3C-SiC (space group F-43m), vacancy of Si, in its lowest form at each charge | HSE06 hybrid DFT (remark: the same atoms are lower as another defect; a charge isn't stable at this strain; not checked against measurements) | change in formation energy at +2% biaxial strain in the (001) plane in the most favourable orientation (charge +1, Fermi level at the valence band top): -70 meV
α-germanium, substitutional arsenic complexed with substitutional phosphorus, minimum-energy configuration at every charge state | HSE06 hybrid DFT (remark: the pair may not be bound; a charge isn't stable at this strain) | change in formation energy at +2% biaxial strain in the (001) plane in the most favourable orientation (charge +2, Fermi level at the valence band top): 345 meV
diamond cubic Si (space group Fd-3m), Sc on Si's site, in its lowest form at each charge | HSE06 hybrid DFT (remark: a charge isn't stable at this strain) | change in formation energy at +2% biaxial strain in the (001) plane in the most favourable orientation (charge +1, Fermi level at the valence band top): 14 meV
cubic indium(III) oxide, substitutional scandium on the indium site, minimum-energy configuration at every charge state | HSE06 hybrid DFT (remark: the supercell may bias an open shell's anisotropy; it may have changed its form; not checked against measurements) | change in formation energy at +2% biaxial strain in the (001) plane in the most favourable orientation (charge +1, Fermi level at the valence band top): -36 meV